Calculated properties

L12 scandium trialuminide by r2SCAN => width of the hyperbolic range of photon energy 0.00 eV, chroma C* 3, lightness L* 83, redness a* -3, yellowness b* 0.0, least plasma energy over polarisations 5.91 eV
Ni2Bi3 (R-3c) by r2SCAN+rVV10 => width of the hyperbolic range of photon energy 0.00 eV, chroma C* 2, lightness L* 82, redness a* 2, yellowness b* -2, least plasma energy over polarisations 4.16 eV